First-principles data

crystal	space group	case	functional	result
C10Br8N2	P21/c	at 3 GPa	DD-RSH-CAM	theoretical band gap 4.1 eV
As2 Ba1 Li4	R3̄m	-	DFT (PBEsol)	me* 0.39 m_e
Cs2 Ni1 O6 Te1	P3̄m1	under an applied pressure of 8 GPa	DD-RSH-CAM	theoretical band gap 5.0 eV
LuAl2CNO	R-3m	-	MS2	theoretical band gap 0.5 eV
Ag4 Al1 Ga3 S8	C2	-	DFT (PBEsol)	formation energy from the elements -0.6 eV per atom
Ni8 Sc1 Ti2 Zn4 Zr1	I4/mmm	-	DFT (r2SCAN)	atomic volume 13 A^3/atom
C₂H₆Hg	P2₁/c	sheared by +3.38% between the [001] and [010] axes	HSE06+BSE	Eb^exc of the direct-exciton ground state 1.338 eV; optical gap (lowest bright exciton) 4.540 eV; refractive index n at 589 nm with electron-hole interaction 1.899
Pt1 Se6 Sn1 Ti1	R3	under an applied pressure of 1 GPa	DFT-LDA	DOS near EF (about ±0.2 eV) 0.349 states/eV per atom